Ag4(SO4)Te (P2_13, No. 198) by r2SCAN + spin-orbit coupling => spin-orbit-induced spin splitting in the valence band 60 meV, spin-orbit-induced spin splitting in the conduction band 0.00 meV
BaLaFeNbO6 (I-4, No. 82) by r2SCAN+U => electron eff. mass (ab plane) 2.8 m0, effective electron mass in the c direction 1.9 m0
Ti2MnCu (P4/mmm, No. 123) by r²SCAN => Ti 3d orbital occupancy per atom 3.0, EF-referenced center of mass of the occupied Ti 3d partial DOS -1.64 eV, Mn 3d orbital occupancy per atom 5.8, EF-referenced center of mass of the occupied Mn 3d partial DOS -2.00 eV, Cu 3d orbital occupancy per atom 9.6, EF-referenced center of mass of the occupied Cu 3d partial DOS -3.56 eV
Rb2NaYbBr6 (Fm-3m) by HSE => computed lowest direct bandgap 2.64 eV